First-principles data

We ran r²SCAN on Cr substituting for Mn in Rb3MnH5 in I4/mcm (1 in 4) (remark: not the ground state) and found that its a is 7.883 Å, its lattice parameter c is 12.14 Å, its average nearest-neighbor distance at the 4-coordinate dopant site is 1.765 Å and its relative change in mean atomic volume is 0.157 %. When Sr2MgS3 in P-3m1 is calculated with HSE, the theoretical largest eigenvalue gap in the neighborhood of the Fermi level is 3.467 eV and the theoretical gap between the highest occupied and lowest unoccupied levels is 3.467 eV. We ran vdW-DF-C09 on Mg substituting for In in InAl3PAs3 in Pmm2 (1 in 4) (remark: doubtful: it includes the strain energy of another functional's geometry) and found that its substitution energy is 0.0 eV. We ran GGA-PBEsol on the Sn2IrRhBa(100) surface in #129 (4.6 Å film) and found that its work function φ is 3.4 eV.